Simulation summary

Formula	Symmetry	Theory	Energy relative to the Pmn21 structure [meV/atom]
Be1 Se2 Zn1	Pmc2<sub>1</sub>	GGA-PBEsol	1.93